DFT results

Crystal	Symmetry	Theory	Colour CIELAB (L*)	Colour CIELAB (a*)	Colour CIELAB (b*)	Colour CIELAB (C*)
Sc6Pd5Au intermetallic	Cmmm	r²SCAN	70	11	28	30
Ba2PtIn3 intermetallic	Cm	r²SCAN	76	3	4	5
LaRh2PtB	P4/mmm	r²SCAN	78	0.00	3	3
WC-type HfS	P-6m2	r²SCAN	75	1	4	4
MoPt2-type VPt2	Immm	r²SCAN	83	1	-2	3
Mg2Ni3Zn intermetallic	P6_3/mmc	r²SCAN	82	1	16	16
CaIrPtGa2	P4/nmm	r²SCAN	82	-3	3	4
Hf3ZnN	C2/m	r²SCAN	77	-2	2	3
SrGa4Sn4 intermetallic	P4_2/nmc	r²SCAN	90	0.00	0.00	0.00
TaIr2Zn	I4/mmm	r²SCAN	76	0.00	-1	1
MgZrCoNi intermetallic	F-43m	r²SCAN	77	2	5	6
Y3Ru2Pt	P4/mmm	r²SCAN	75	7	5	8
Zr3Ni2Ge4 (zirconium nickel germanide)	C2/m	r²SCAN	77	-1	4	4
Sc4In3Al intermetallic	P4/mmm	r²SCAN	75	0.00	-1	1
Ca2InN (calcium indium nitride)	R-3m	r²SCAN	79	4	11	12
La4PdAu3 intermetallic	Pmm2	r²SCAN	78	1	14	14